First-principles data

| Formula | Space group | System | Method | Remark | E_form [eV] |
|---|---|---|---|---|---|
| HfPTe | C2/m, #12 | V_Hf⁰, supercell size: 30 atoms, reference: pure elements | HSE06 | doubtful: it includes the strain energy of another functional's geometry | 5.4 |
| V9W4 | R-3m | neutral V vacancy (6-fold site), 52-atom cell, V-rich | PBEsol | - | 2.4 |